Computed values

## monoclinic AlGa$_5$P$_3$As$_3$ (space group Pm, no. 6), neutral P-site vacancy (site 1 of 3), 24-atom cell, from the pure elements
r²SCAN results
E$_{form}$: 3.50 eV

## L12 Pd3Sn (space group Pm-3m), neutral Sn-on-Pd antisite, 32-atom cell, Pd-rich
PET-OMAD-S (machine-learned potential) results
E$_{form}$: 3.02 eV

## SnTi$_3$Se$_8$, neutral Sn-on-Se antisite defect (next to 1 Sn and 2 Ti) in a sheet, 36-atom cell, from the pure elements
PBEsol results
E$_{form}$: 0.90 eV

## cubic Laves phase Ir$_2$Y, neutral Ir-on-Y antisite defect, 24-atom cell, Y-rich
PBE results
remark: doubtful: it includes the strain energy of another functional's geometry
E$_{form}$: 4.56 eV